First-principles data

single Mg adatom at an A step (with a square microfacet) of Au(111) / GGA-PBEsol (remark: the adatom is metastable, as it's lower once it enters or rearranges the surface) / adatom energy at the step bottom relative to the terrace: -0.765 eV
individual Zn adatom at the Ag(111) B-step with triangular microfacets / RPBE / adatom energy at the step bottom relative to the terrace: -0.291 eV
single Co adatom at an A step (with a square microfacet) of Mg(0001) / RPBE (remark: the adatom is metastable, as it's lower once it enters or rearranges the surface) / adatom energy at the step bottom relative to the terrace: -0.824 eV
single In adatom at an A step (with a square microfacet) of Rh(111) / r2SCAN+rVV10 (remark: the slab's magnetism may be an artefact) / adatom energy at the step bottom relative to the terrace: -0.982 eV